First-principles data

When Li8SiO6 [P63cm] (+4.5% shear strain between [11-20] and [1-100]) is calculated with PBEsol, the energy relative to the unstrained cell is 3.097 meV/atom and the shear stress is 2.481 GPa.